DFT results

Crystal  Space group  Method  Result
Nb4InC2As  P-6m2  DFT-r2SCAN  electrons per atom (filled shells, C 2p) 3.2; band centre from the Fermi level (filled shells, C 2p) -4.69 eV; electrons per atom (filled shells, As 4s) 1.5; band centre from the Fermi level (filled shells, As 4s) -11.99 eV; electrons per atom (filled shells, As 4p) 3.5; band centre from the Fermi level (filled shells, As 4p) -4.09 eV
Ba4SnI4  C2/m  r²SCAN+rVV10  electrons per atom (filled shells, I 5p) 5.7; band centre from the valence band top (filled shells, I 5p) -4.38 eV
InSn3I8  R-3m  r²SCAN+rVV10  electrons per atom (filled shells, I 5p) 5.2; band centre from the Fermi level (filled shells, I 5p) -2.95 eV
RhF3  Fd-3m  DFT-r2SCAN  electrons per atom (filled shells, Rh 4d) 7.0; band centre from the valence band top (filled shells, Rh 4d) -2.30 eV; electrons per atom (filled shells, F 2p) 5.5; band centre from the valence band top (filled shells, F 2p) -4.99 eV
CuZn2F8  C2/m  DFT-r2SCAN  electrons per atom (filled shells, Cu 3d) 8.6; band centre from the Fermi level (filled shells, Cu 3d) -3.75 eV; electrons per atom (filled shells, Zn 3d) 9.8; band centre from the Fermi level (filled shells, Zn 3d) -3.86 eV; electrons per atom (filled shells, F 2p) 5.6; band centre from the Fermi level (filled shells, F 2p) -2.37 eV
BaAu4In2  I4/mcm  DFT-r2SCAN  electrons per atom (filled shells, In 5p) 2.5; band centre from the Fermi level (filled shells, In 5p) -3.22 eV
Sc6InGa  P4/mmm  DFT-r2SCAN  electrons per atom (filled shells, Sc 3d) 1.8; band centre from the Fermi level (filled shells, Sc 3d) -1.09 eV; electrons per atom (filled shells, In 5s) 1.2; band centre from the Fermi level (filled shells, In 5s) -5.93 eV; electrons per atom (filled shells, In 5p) 2.9; band centre from the Fermi level (filled shells, In 5p) -1.93 eV
HfTaSe4  P2/m  r²SCAN+rVV10  electrons per atom (filled shells, Hf 5d) 2.8; electrons per atom (filled shells, Ta 5d) 3.7; electrons per atom (filled shells, Se 4p) 4.4; band centre from the Fermi level (filled shells, Se 4p) -3.57 eV
Ba3CeSn2O9  P-3m1  DFT-r2SCAN  electrons per atom (filled shells, Sn 5s) 0.7; band centre from the valence band top (filled shells, Sn 5s) -6.04 eV; electrons per atom (filled shells, Sn 5p) 0.9; band centre from the valence band top (filled shells, Sn 5p) -3.35 eV; electrons per atom (filled shells, O 2p) 5.1; band centre from the valence band top (filled shells, O 2p) -1.51 eV
NaCaBiO3  C2/c  DFT-r2SCAN  electrons per atom (filled shells, Bi 6s) 1.8; band centre from the valence band top (filled shells, Bi 6s) -8.91 eV; electrons per atom (filled shells, Bi 6p) 1.4; band centre from the valence band top (filled shells, Bi 6p) -4.15 eV; electrons per atom (filled shells, O 2p) 5.2; band centre from the valence band top (filled shells, O 2p) -2.64 eV
YCuO3  Pbcm  DFT-r2SCAN  electrons per atom (filled shells, Y 4d) 1.1; band centre from the valence band top (filled shells, Y 4d) -2.80 eV; electrons per atom (filled shells, Cu 3d) 9.0; band centre from the valence band top (filled shells, Cu 3d) -3.00 eV; electrons per atom (filled shells, O 2p) 4.9; band centre from the valence band top (filled shells, O 2p) -2.33 eV
CaZnF5  C2/c  DFT-r2SCAN  electrons per atom (filled shells, Zn 3d) 9.6; band centre from the Fermi level (filled shells, Zn 3d) -4.76 eV; electrons per atom (filled shells, F 2p) 5.7; band centre from the Fermi level (filled shells, F 2p) -1.92 eV
CaInGa2  P4/mmm  DFT-r2SCAN  electrons per atom (filled shells, Ga 4p) 2.2; band centre from the Fermi level (filled shells, Ga 4p) -2.62 eV
lautite (CuAsS)  Pnma  DFT-r2SCAN  electrons per atom (filled shells, Cu 3d) 9.7; band centre from the Fermi level (filled shells, Cu 3d) -2.90 eV; electrons per atom (filled shells, As 4s) 1.7; band centre from the Fermi level (filled shells, As 4s) -12.06 eV; electrons per atom (filled shells, As 4p) 3.2; electrons per atom (filled shells, S 3p) 4.7
La4ZnGa2  R-3m  DFT-r2SCAN  electrons per atom (filled shells, Ga 4s) 1.2; band centre from the Fermi level (filled shells, Ga 4s) -5.79 eV; electrons per atom (filled shells, Ga 4p) 2.2; band centre from the Fermi level (filled shells, Ga 4p) -1.21 eV
WFe4Al3  P4/mmm  DFT-r2SCAN  electrons per atom (filled shells, W 5d) 5.0; band centre from the Fermi level (filled shells, W 5d) -2.67 eV; electrons per atom (filled shells, Fe 3d) 6.9; band centre from the Fermi level (filled shells, Fe 3d) -2.34 eV; electrons per atom (filled shells, Al 3p) 2.4; band centre from the Fermi level (filled shells, Al 3p) -4.00 eV